{"formula": "Si2CGe", "sg": "Pmn21", "case": "+3.6% shear strain between [001] and [010]", "xc": "PBEsol", "avg. NN distance rNN [angstrom]": 2.015, "minimum distance from Si to its nearest neighbors [angstrom]": 1.901, "longest center-to-vertex distance in the Si coordination polyhedron [angstrom]": 1.983}
{"formula": "Mo3Se3Te5W", "sg": "#6", "case": "biaxially strained by +3% in the (001) plane, cell otherwise fixed", "xc": "r²SCAN+D3(BJ)", "avg. NN distance rNN [angstrom]": 2.676, "minimum distance from Mo to its nearest neighbors [angstrom]": 2.630, "longest center-to-vertex distance in the Mo coordination polyhedron [angstrom]": 2.993}
{"formula": "S2Se2SnTi", "case": "nanosheet", "xc": "r2SCAN", "avg. NN distance rNN [angstrom]": 2.539, "geometric thickness (center to center of the outermost atoms) [angstrom]": 3.183, "length of lattice vector a [angstrom]": 3.608, "unit-cell edge length b [angstrom]": 6.427, "average nearest-neighbor distance at the 6-coordinate Ti site [angstrom]": 2.512}
{"formula": "cubic tungsten monocarbide", "case": "fixed TaC cell", "xc": "PBEsol", "avg. NN distance rNN [angstrom]": 2.222, "average nearest-neighbor distance at the 6-coordinate W site [angstrom]": 2.222}
{"formula": "Co4HfSi4Zr", "sg": "#65", "case": "[010], [100] shear strain component = +1.8%", "xc": "PBEsol", "avg. NN distance rNN [angstrom]": 2.337, "minimum distance from Si to its nearest neighbors [angstrom]": 2.211, "longest center-to-vertex distance in the Si coordination polyhedron [angstrom]": 2.332}
{"formula": "AgMnO2", "sg": "#194", "case": "fixed AgNiO2 cell", "xc": "PBEsol", "avg. NN distance rNN [angstrom]": 1.970, "average nearest-neighbor distance at the 6-coordinate Mn site [angstrom]": 1.936}
{"formula": "SnReS4", "sg": "P2/m", "case": "on the lattice of SnReSe4", "xc": "rev-vdW-DF2", "avg. NN distance rNN [angstrom]": 2.455, "average nearest-neighbor distance at the 3-coordinate S site [angstrom]": 2.580}
{"formula": "ScAlO3", "sg": "Cm", "case": "+1.5% biaxial strain in the (100) plane, other dimensions held", "xc": "PBEsol", "avg. NN distance rNN [angstrom]": 1.878, "minimum distance from Al to its nearest neighbors [angstrom]": 1.826, "longest center-to-vertex distance in the Al coordination polyhedron [angstrom]": 2.178}